At the PBEsol level, orthorhombic MgZn intermetallic (Pmma, no. 51) (remark: doubtful: the cell and its end members may not have kept one structure) shows an energy of mixing from Zn and Mg in the P63/mmc structure of -71.84 meV/atom.